| crystal | symmetry | case | method | remark | result |
|---|---|---|---|---|---|
| Bi2Se3O10 | C2/c | Ni replacing Se (3-fold site), substitution level 1/6 | mBEEF | - | M_tot per cell 4 Bohr magnetons; largest on-site spin moment 1.908 Bohr magnetons |
| ScInGaN3 | P3m1 | Cd substituting for Sc (site 2 of 2), 1 in 6 | r2SCAN | doubtful | M_tot per cell 0.428 Bohr magnetons; largest on-site spin moment 0.100 Bohr magnetons |
| monoclinic Sc2O3 | - | P replacing O (site 3 of 5), substitution level 1/27 | AK13 | - | M_tot per cell 0.999 Bohr magnetons; largest on-site spin moment 0.355 Bohr magnetons |
| CdMn2Br6 | - | Se replacing Br in a sheet, substitution level 1/24 | PBEsol | - | M_tot per cell 39 Bohr magnetons; largest on-site spin moment 4.474 Bohr magnetons |
| In2Ga2Al3As7 | Cm | neutral As vacancy defect (site 2 of 7), cell size N_atoms = 56 | r²SCAN+D3(BJ) | doubtful: the moment doesn't fit the electron count, so bands are partly filled on this k-mesh | M_tot per cell 0.778 Bohr magnetons; largest on-site spin moment 0.080 Bohr magnetons |
| Ca3SbBr3 | Pm-3m | neutral Sb antisite on the Br site, cell size N_atoms = 28 | PBEsol | doubtful: the moment doesn't fit the electron count, so bands are partly filled on this k-mesh | M_tot per cell 1.848 Bohr magnetons; largest on-site spin moment 0.463 Bohr magnetons |
| M-type GdTaO4 | - | F replacing O (4-fold site), with 6.25% fluorine | r2SCAN | doubtful: the run may have ended in a false, metastable or unconverged electronic or spin state | M_tot per cell 27 Bohr magnetons |
| Zn2SiO5 | Cm | Al replacing Zn, substitution level 1/8 | r2SCAN | - | M_tot per cell 1 Bohr magnetons; largest on-site spin moment 0.504 Bohr magnetons |